| crystal | space group | system | theory | work function [eV] |
|---|---|---|---|---|
| titanium(II) selenide (TiSe) | Pnma | (001)-oriented surface, 12.5 Å film | r2SCAN | 4.0 |
| WNb$_2$CN$_2$(11$\bar{2}$0) | P3m1 | 4.4 Å film | PBE | 4.0 |
| wolfram (W) | - | (001) film, about 8 Å thick, with In for the outermost W | PBE+rVV10L | 4.5 |
| AgLi$_3$(0001) | P6$_3$/mmc | 4.6 Å film | PBEsol | 3.4 |